- Si_C near the interface of SiO₂ with the polar (0001) and (000-1) faces of 4H-SiC, 4H-SiC(000-1) C face against SiO₂, interface 2, 0.4 Å into the 4H-SiC, 4 Si nearest neighbours: HSE06 (remark: one site in one model; this method missed its lab check) Franck–Condon level for +1 → 0 above the valence band top of 4H-SiC 0.84 eV, Franck-Condon shift in the final state of the +1 → 0 charge transition 0.46 eV, Franck–Condon level for 0 → +1 above the valence band top of 4H-SiC 0.07 eV, Franck-Condon shift in the final state of the 0 → +1 charge transition 0.30 eV, ΔQ (+1/0) 1.0 amu^½ Å